DFT results

We ran PBEsol on the (112̄0) surface of KIrS₂ (R3̄m, No. 166) (9.3 Å thin film) and found that its ionization potential is 3.54 eV. We ran r2SCAN+D3(BJ)-ATM on an antimony-on-sulfur substitution (site 1 of 7) in ordered MoVS₃.₅Se₀.₅ (P1, No. 1) (1-in-14 replacement) and found that its substitution energy E_sub is 2.29 eV. When a neutral missing silver atom in Mg₄RhPd₂Ag (R3̄m, No. 166) (32-atom cell, chemical potentials of the pure elements) is calculated with SevenNet-0 (machine-learned potential), the formation energy is 0.55 eV. We ran r2SCAN on Sc3Zn2In (P4/mmm) and found that its density of electronic states g(E) within roughly 0.2 eV on either side of the Fermi level is 0.660 states/eV per atom. When the (100) surface of Cs₂NiPo₂ (Immm, No. 71) (7.9 Å thin film) is calculated with GAM, the work function is 2.02 eV. When the (001) surface of NiAu2 (C2/m) (6.7 Å film) is calculated with HSE06, the density of electronic states g(E) within roughly 0.2 eV on either side of the Fermi level is 0.241 states/eV per atom, the spin polarisation in the vicinity of the Fermi level is -8.95 % and the maximum spin magnetic moment on a single atom is 1.002 μB. When an ultrathin sheet of In₂Te₃ (P1, No. 1) (N = 3 layers) is calculated with rVV10 (remark: doubtful), the work function is 5.32 eV. When ordered Rb₀.₅K₀.₅CuH₂ (F4̄3m, No. 216) is calculated with r2SCAN, the average volume per atom is 14.1 Å3/atom. When a silicon-on-aluminum substitution in antiperovskite Sm₃AlC (1-in-8 replacement) is calculated with PBEsol, the density of electronic states g(E) within roughly 0.4 eV on either side of the Fermi level is 4.255 states/eV per atom, the spin polarisation in the vicinity of the Fermi level is 77.11 %, the total magnetization of the cell is 133.9 μB and the maximum spin magnetic moment on a single atom is 5.292 μB. We ran r2SCAN on a niobium-on-tantalum substitution (site 2 of 3) in Ta₆Mo (I4/mmm, No. 139) (1-in-30 replacement) and found that its substitution energy E_sub is -0.03 eV. When HCuOF (P2₁/c, No. 14) is calculated with PBEsol, the maximum spin magnetic moment on a single atom is 0.594 μB. When an antimony-on-cadmium substitution (site 5 of 5) in Cd₅HgSe₅Te (Cm, No. 8) (1-in-15 replacement) is calculated with PBEsol, the computed widest band gap in the vicinity of the Fermi level is 0.586 eV and the computed ε(lowest unoccupied) − ε(highest occupied) is 0.000 eV. When a phosphorus-on-selenium substitution in Th3P4-type La₃Se₄ (12.5% P doping) is calculated with r2SCAN, the density of electronic states g(E) within roughly 0.4 eV on either side of the Fermi level is 0.570 states/eV per atom. When Pd14BiPbAs4 (Cmmm) is calculated with HSE06, the computed electronic band gap is 0.00 eV. When a sheet of HfPtS3Se (Pm) (2 layers) is calculated with MS-PBEl, the me* is 0.40 m_e. We ran AM05 on a strontium-on-barium substitution (site 1 of 2) in BaTiO₃ (C222₁, No. 20) (1-in-6 replacement) (remark: doubtful: it includes the strain energy of another functional's geometry) and found that its substitution energy E_sub is 0.11 eV.